According to hybrid DFT (HSE06), AlCa₂LiSe₄ (I4̄) has a bulk modulus of 34 GPa.
At the DFT (PBEsol) level, MnScAsO (P4/nmm) (↑↓↑↓ spin order) shows a largest spin moment on one atom of 2.763 μB and a density of states within about 0.4 eV of the Fermi level of 0.491 states/eV per atom.
According to DFT (PBEsol), NiCo2Sn2 (Pmma) has a reflectance at 589 nm of 44.14 %, a refractive index at 589 nm of 2.709, an extinction coefficient at 589 nm of 2.375, a refractive index at 193 nm of 1.588 and an extinction coefficient at 193 nm of 2.407.
At the MACE-MPA-0 (machine-learned potential) level, Al₂HgCu₂S₅ (Cc) shows a formation energy of -0.63 eV per atom.
According to hybrid DFT (HSE06), LaO₂ (Fm3̄m) has a volume of 15.6 Å³ per atom.
According to TASK, V₂Se₅ (Pmmn) has a mean electron effective mass of 1.00 electron masses.
At the hybrid DFT (HSE06) level, Cd₃Au₄Nb₂ (P3̄m1) shows a density of states within about 0.2 eV of the Fermi level of 0.411 states/eV per atom.
According to DFT (r2SCAN), Pt₇Ta (C2/m) has a density of states within about 0.2 eV of the Fermi level of 0.697 states/eV per atom.
At the DFT (r2SCAN) level, hafnium disulfide (Pnma) shows a volume of 17.7 Å³ per atom.
According to TPSS, YO2 (Fm-3m) (remark: doubtful: it includes the strain energy of another functional's geometry) has an energy relative to the C2/m structure of 299.2 meV/atom.
According to MACE-MPA-0 (machine-learned potential), AuMn₃N (P4̄m2) has a formation energy of -0.24 eV per atom.
According to DFT (r2SCAN), Pb3CdS4 (P4/mmm) has a lattice constant a of 4.167 Å, a lattice constant c of 11.63 Å, a density of 7.088 g/cm³ and a mean distance to the nearest neighbour of 2.792 Å.
According to DFT (PBEsol), VIrRhCo (Pmmm) has a lowest optical phonon at the zone centre (negative if imaginary) of 134.5 cm⁻¹.
At the DFT (r2SCAN) level, ZnLiKO₂ (C2/m) (ε = +3.6% along [001], all other strain components zero) shows a mean distance to the nearest neighbour of 2.134 Å, a shortest distance from O to its first shell of neighbours of 1.934 Å and a longest distance from O to its first shell of neighbours of 2.122 Å.
At the r²SCAN+D3(BJ) level, SiS2 (P42/nmc) shows a bulk modulus of 37 GPa.
According to DFT (r2SCAN), InGa₂AgSc₄ (R3̄m) (under 16 GPa) has a change in volume of -13.39 %.
According to DFT (PBEsol), SnAg₂Mg (P4/mmm) has a formation energy of -0.15 eV per atom.
According to MACE-MPA-0 (machine-learned potential), SnGe₁₁Si₂ (R3m) (under 6 GPa) has a volume of 22.0 Å³ per atom.
At the BEEF-vdW level, V₄Co₃SrO₁₂ (Im3̄) (constrained to the CaCo₃V₄O₁₂ lattice) shows a net magnetic moment of 0.41 μB per atom.
According to TM, Ru₃Si₂B₂ (Cmmm) has a density of states within about 0.2 eV of the Fermi level of 0.431 states/eV per atom.
According to MACE-MPA-0 (machine-learned potential), Al₃PtRu₂ (Cmmm) has a volume of 13.7 Å³ per atom.
According to r²SCANh, In2Al4As3Sb3 (P3m1) has a theoretical smallest direct gap of 0.643 eV.
At the DFT (r2SCAN) level, Sn₂Au₃Ni₃ (Pm) ((001) in-plane biaxial strain of -0.8%) shows a volume of 15.7 Å³ per atom.
At the BEEF-vdW level, FeCo₂Si (P4₂/mmc) shows a theoretical band gap of 0.00 eV.